DFT results

C1 I2 O3 Pb2 (P2₁/c) / r2SCAN+rVV10 / E_f -1.2 eV per atom
Al1 B1 Cs2 S4 (P2/c) / r2SCAN+rVV10 / calculated density 3.20 g/cm³ / E_coh 4.25 eV per atom
MoNi3Al4 (Im-3m) / a learned potential, Reuss's bound at 300 K, on a structure that the potential relaxed and DFT didn't / MLIP-predicted bulk modulus (Reuss average) at 300 K 155.7 GPa
defect wurtzite C₂HN₃ / DFT (PBEsol) / E_f 0.1 eV per atom